formula & space group & case & method & remark & result \\
\hline
oxygen interstitial (O_i) in a-InGaZnO₄ quenched at a rate of 3 K/ps & - & - & HSE06 & a learned potential made the glass; not checked against measurements; it may sooner change its charge at some sites; a lower hop is often missed & standard deviation over sites of the lowest single-hop barrier (charge -2, the spare oxide ion moves on) 0.36 eV \\
Nb & No. 229 & solute Ca atoms & r²SCAN & this method missed its lab check on differences between solutes & equilibrium activation energy of diffusion by vacancies, from its most stable site 2.72 eV \\
α-cristobalite SiO₂(101) surface with a single-silanol density of 4.9 nm⁻² & - & reaction O-GeH3* + O3 → O-GeH2(OOOH)* (oxidant's insertion; following O-H* + Ge2H6 → O-GeH3* + GeH4; the grafted Ge is bonded to one O of the surface; GeH3 = germyl), 1.63 nm² slab cell & ωB97M-V//r²SCAN+rVV10 & not checked against measurements; one determinant describes ozone poorly & activation barrier (from the adsorbed state) 0.52 eV; transition-state energy (relative to the separated reactants) 0.22 eV; reverse barrier 3.54 eV; overall barrier (largest rise from any state to a later one) 0.52 eV \\
amorphous multicomponent oxide with In, Ga and Zn cations in a mole ratio of 1:1:4 & - & 12 In atoms, defect-free quenched configuration #5 & r²SCAN with semicore states & such values missed their lab check, which had only other elements; a learned potential made the glass & mean size of the quadrupole coupling C_Q of ¹¹⁵In (over all) 188 MHz; mean size of the quadrupole coupling C_Q of ¹¹⁵In (over the 8 bonded to 5 O) 194 MHz; mean size of the quadrupole coupling C_Q of ¹¹⁵In (over the 3 bonded to 6 O) 169 MHz \\
F diffusion along the Σ7 (321)[-111] symmetric tilt grain boundary in fcc Rh & - & - & PBEsol & the same calculation in r2SCAN missed its lab check & segregation energy from its most stable site in bulk Rh (negative if bound) -1.46 eV \\
3C-SiC (F-43m) with V on 3.12% of the Si sites (1.5×10²¹ cm⁻³) & - & periodic array of neutral dopants, at the undoped r2SCAN lattice, site symmetry -42m, no spin-orbit coupling & r²SCAN & not checked against measurements; another form is close in energy, and other methods may prefer it & share of the conduction band edge on V 8.2 %; spin splitting of the conduction band edge (minority minus majority) 0.021 eV \\
beta-Ga₂O₃ & No. 12 & O vacancy neighboring a Ca dopant on a Ga site (V_O–Ca_Ga), charge +2, spin 1/2, on the Ga site with 4 O at a mean 1.84 Å and the O site with 3 Ga at a mean 1.91 Å, about C1 symmetry, nucleus: O with 3 Ga at 1.86 to 1.90 Å, 2.89 Å from the atom with the most spin & PBEsol on HSE06 geometries & - & isotropic ¹⁷O hyperfine coupling a -1.30 MHz; axial ¹⁷O hyperfine coupling b (A∥ = a + 2b) -7.09 MHz; quadrupole coupling eQVzz/h of ¹⁷O 5.68 MHz; net spin on the atom (in its Voronoi cell) 0.042 electrons \\
bcc Fe & Im-3m & Y on Fe's site & RPBE & - & local moment on the solute -0.2 μB; change in the total moment from the defect -2.6 μB \\
Si(111), with one CH3 on each top Si atom & - & one impact of a neutral 25 eV Ar atom, incident along the normal, on a line that passes 1.03 Å from H 2.3 Å above the top and 1.30 Å from H 2.3 Å above the top, slab at 0 K, at the moment of the greatest force on the projectile & r²SCAN molecular dynamics & one trajectory, not a mean & force on the projectile 8.3 eV/Å; distance from the projectile to the nearest Si atom 1.97 Å; depth of the projectile (below the host's highest atom, negative above it) 2.17 Å; kinetic energy of the projectile 0.93 eV \\
regular As-As bond with an added H atom near the Al₂O₃/As-terminated In₀.₅Ga₀.₅As(001) interface & - & in In₀.₅Ga₀.₅As, 1.2 Å from the lower As-terminated In₀.₅Ga₀.₅As(001)/Al₂O₃ interface (no. 2) & HSE06 & one site in one model; one charge is only metastable; the passivant doesn't stay bonded at the defect; includes a wider rearrangement of the stack; this method missed its lab check & transition level above valence band of In0.5Ga0.5As (+2/+1) -1.48 eV; transition level above valence band of In0.5Ga0.5As (+1/0) 0.98 eV; transition level above valence band of In0.5Ga0.5As (+1/-1) 0.64 eV \\
gas-phase reaction MoO2Br2 + SiF(OSiH3)3 → MoO(OSi(OSiH3)3)Br2F & - & second reactant: a molecular model of a fluoride; surface modeled: silica & ωB97X-D3(BJ) & - & Si-F distance (broken bond, in the product) 4.85 Å; Si-O Mayer bond order (new bond in the product) 0.94 \\
wurtzite AlN & P63mc & S on N's site, net spin 0 μB at charge +1 and 1 μB at charge 0 & DD-r²SCAN & such values missed their lab check & relaxation energy (charge +1, from the geometry of charge 0) 1.51 eV; Huang Rhys factor (charge +1, from the geometry of charge 0) 25; effective phonon energy (charge +1, along the +1/0 configuration coordinate) 55 meV; effective phonon energy (charge 0, along the +1/0 configuration coordinate) 57 meV; emission width at 0 K (hole capture at charge 0) 0.72 eV \\